Calculations on an O atom (bonded to 2 In and 1 Ga; 2.80 Å from the defect) at an O vacancy holding two H (charge 0; as two H on metals; the missing O was bonded to 1 In, 1 Ga and 1 Zn; nearest metals Ga at 1.7 Å, Zn at 1.8 Å, In at 2.7 Å, Zn at 2.8 Å and In at 3.5 Å) in amorphous InGaZnO4 of low density (5.24 g/cm³) with DFT-r2SCAN (remark: not checked against measurements; a learned potential made the glass; with the core hole its sign may differ) yield an O 1s binding energy shift in the initial-state approximation, relative to the O mean in the pristine film of -0.31 eV and a defect-induced initial-state shift in the O 1s binding energy of the same atom of -0.09 eV.